Calculated properties

We ran rev-vdW-DF2 on GaB<sub>5</sub>N<sub>4</sub>As<sub>2</sub> (P3m1, #156) (at 2 GPa) (remark: doubtful) and found that its mean density of states in a window of roughly ±0.4 eV centred on E<sub>F</sub> is 0.106 states/eV per atom.